## MgTa4N3 in R-3m, partner: GaN(10-10)
PBEsol results
work of adhesion to GaN(10−10) (PBEsol): 1.99 J/m²
wetting ratio with the (10−10) surface of GaN calculated using the PBEsol functional: 0.51